DFT results

r2SCAN predicts that tetragonal LaNb$_2$Ru$_3$ (P4/mmm) (+2.4% biaxial strain in (100), no Poisson relaxation) has a near-Fermi-level density of states (DOS, window half-width ≈ 0.2 eV) of 0.634 states/eV per atom, a total energy per atom referenced to zero strain of 23.99 meV/atom and a mean in-plane normal stress in the tension-positive convention of 8.380 GPa. rSCAN gives cubic Al$_4$LaY (F$\bar{4}$3m) a near-Fermi-level density of states (DOS, window half-width ≈ 0.2 eV) of 0.624 states/eV per atom. PBEsol gives rhombohedral Ti$_3$W$_3$Au$_2$ (R32) a near-Fermi-level density of states (DOS, window half-width ≈ 0.2 eV) of 0.979 states/eV per atom, a G$_{Hill}$ of 89.35 GPa, a polycrystalline Young's modulus (Hill) of 235.2 GPa, a C$_{11}$ of 350.2 GPa, a C$_{12}$ of 158.7 GPa and a C$_{13}$ of 154.2 GPa. r2SCAN+rVV10 predicts that cubic Y$_3$AlN (Pm$\bar{3}$m) (biaxial ε$_∥$ = +1.6%, (111) plane) has a near-Fermi-level density of states (DOS, window half-width ≈ 0.2 eV) of 0.406 states/eV per atom, a total energy per atom referenced to zero strain of 7.091 meV/atom and a mean in-plane normal stress in the tension-positive convention of 3.220 GPa. v2-sregTM predicts that trigonal V$_2$Fe (P$\bar{3}$m1) has a near-Fermi-level density of states (DOS, window half-width ≈ 0.2 eV) of 0.495 states/eV per atom. WC predicts that cubic Mn$_3$ZnC (Pm$\bar{3}$m) (biaxial ε$_∥$ = +2.4%, (110) plane) has a near-Fermi-level density of states (DOS, window half-width ≈ 0.2 eV) of 0.795 states/eV per atom, a spin polarisation of the electronic states near the Fermi level of -28.56 % and a maximum site-projected spin moment of 2.571 μB. In the lab, unstrained Mn3ZnC (cubic, Pm-3m) shows an ordered moment of 1.6 μB (for Mn, ferromagnetic cubic phase, between 233 K and 380 K). LDA gives monoclinic BaLaN$_4$ (C2) a near-Fermi-level density of states (DOS, window half-width ≈ 0.2 eV) of 0.545 states/eV per atom. r2SCAN gives hexagonal Hf$_2$CAs (P6$_3$/mmc) a near-Fermi-level density of states (DOS, window half-width ≈ 0.2 eV) of 0.425 states/eV per atom. SCAN predicts that tetragonal ordered YZrGe$_{0.5}$Si$_{0.5}$ (P4mm) has a near-Fermi-level density of states (DOS, window half-width ≈ 0.2 eV) of 0.754 states/eV per atom. HSE03 gives tetragonal Ti$_2$WCu (P4/mmm) a near-Fermi-level density of states (DOS, window half-width ≈ 0.2 eV) of 0.785 states/eV per atom and an average v$_F$ of 4.114 10⁵ m/s. TASK predicts that Ag2GeSSe2 (Imm2) has a near-Fermi-level density of states (DOS, window half-width ≈ 0.2 eV) of 0.069 states/eV per atom. PBEsol gives hexagonal CrGeN$_2$ (P6$_3$/mmc) a near-Fermi-level density of states (DOS, window half-width ≈ 0.2 eV) of 0.332 states/eV per atom, a G$_{Hill}$ of 140.1 GPa, a polycrystalline Young's modulus (Hill) of 343.6 GPa, a C$_{11}$ of 363.9 GPa, a C$_{12}$ of 103.8 GPa and a C$_{13}$ of 98.31 GPa. vdW-DF-cx predicts that rhombohedral Ag$_5$Sn (R32) has a near-Fermi-level density of states (DOS, window half-width ≈ 0.2 eV) of 0.271 states/eV per atom. rev-vdW-DF2 predicts that rhombohedral WVC$_2$ (R$\bar{3}$m) has a near-Fermi-level density of states (DOS, window half-width ≈ 0.2 eV) of 0.535 states/eV per atom and an average v$_F$ of 5.602 10⁵ m/s. vdW-DF3-opt2 predicts that orthorhombic Ta$_2$WNb$_3$ (Amm2) has a near-Fermi-level density of states (DOS, window half-width ≈ 0.2 eV) of 1.202 states/eV per atom. AM05 predicts that tetragonal Li$_2$Pd$_3$Zn (P4/mmm) has a near-Fermi-level density of states (DOS, window half-width ≈ 0.2 eV) of 0.198 states/eV per atom. r2SCAN gives tetragonal In$_2$Si (I4/mcm) (in the In$_2$Al lattice) a near-Fermi-level density of states (DOS, window half-width ≈ 0.2 eV) of 0.394 states/eV per atom, a ħω_p (directional average) of 8.700 eV, an intraband plasma frequency ω$_p$ (E ∥ ab) of 8.260 eV, an ω$_p$ ∥ c of 9.519 eV, a (ρλ)_avg over directions of 8.491 10⁻¹⁶ Ω m² and a ρ$_{0λ}$ within the basal plane of 9.157 10⁻¹⁶ Ω m². PBEsol gives D022 VNi3 (I4/mmm) a near-Fermi-level density of states (DOS, window half-width ≈ 0.2 eV) of 0.662 states/eV per atom, an average v$_F$ of 2.736 10⁵ m/s, a ħω_p (directional average) of 3.850 eV, an intraband plasma frequency ω$_p$ (E ∥ ab) of 3.858 eV, an ω$_p$ ∥ c of 3.834 eV and a (ρλ)_avg over directions of 11.84 10⁻¹⁶ Ω m². HSE06 predicts that trigonal PdAuIn$_2$ (P$\bar{3}$m1) has a near-Fermi-level density of states (DOS, window half-width ≈ 0.2 eV) of 0.389 states/eV per atom and an average v$_F$ of 9.708 10⁵ m/s. TPSS predicts that YNbN2 (P63/mmc) has a near-Fermi-level density of states (DOS, window half-width ≈ 0.2 eV) of 0.015 states/eV per atom. HSE06 predicts that rhombohedral tetraindium tritelluride (R$\bar{3}$m) (in the Bi$_4$Te$_3$ lattice) has a near-Fermi-level density of states (DOS, window half-width ≈ 0.2 eV) of 0.350 states/eV per atom. r2SCAN+SOC gives tetragonal Hf$_4$PtPd (P4/mmm) (uniaxial strain ∥ [001]: -2.4%) a near-Fermi-level density of states (DOS, window half-width ≈ 0.2 eV) of 0.506 states/eV per atom, a total energy per atom referenced to zero strain of 3.658 meV/atom and a uniaxial tensile stress (negative in compression) of -2.417 GPa. LDA predicts that Hf2ZrRh (P4/mmm) has a near-Fermi-level density of states (DOS, window half-width ≈ 0.2 eV) of 0.855 states/eV per atom. N12 gives rhombohedral HfCuPd$_3$Zn (R3m) a near-Fermi-level density of states (DOS, window half-width ≈ 0.2 eV) of 0.513 states/eV per atom. r2SCAN predicts that orthorhombic vanadium (Fddd) has a near-Fermi-level density of states (DOS, window half-width ≈ 0.2 eV) of 1.235 states/eV per atom and an average v$_F$ of 4.027 10⁵ m/s. HSE06 predicts that orthorhombic CaGaSi (Imma) has a near-Fermi-level density of states (DOS, window half-width ≈ 0.2 eV) of 0.288 states/eV per atom. r2SCAN predicts that tetragonal Cu$_6$Zn$_2$N (P4/mmm) has a near-Fermi-level density of states (DOS, window half-width ≈ 0.2 eV) of 0.255 states/eV per atom. LDA gives rhombohedral Ti$_2$Au$_2$C (R$\bar{3}$m) a near-Fermi-level density of states (DOS, window half-width ≈ 0.2 eV) of 0.484 states/eV per atom. BLYP predicts that orthorhombic BaVN$_3$ (Cmcm) has a near-Fermi-level density of states (DOS, window half-width ≈ 0.2 eV) of 0.170 states/eV per atom. HSE03 gives RuPtNiAl3 (P4mm) a near-Fermi-level density of states (DOS, window half-width ≈ 0.2 eV) of 0.227 states/eV per atom. HISS gives trigonal TaNb$_4$CN$_4$ (P3m1) a near-Fermi-level density of states (DOS, window half-width ≈ 0.2 eV) of 0.204 states/eV per atom. PBEsol predicts that trigonal HfHgTe$_2$ (P3m1) has a near-Fermi-level density of states (DOS, window half-width ≈ 0.2 eV) of 0.234 states/eV per atom, an average v$_F$ of 5.218 10⁵ m/s, a C$_{11}$ of 48.36 GPa, a C$_{12}$ of 9.82 GPa, a C$_{13}$ of 6.19 GPa and a C$_{33}$ of 25.22 GPa.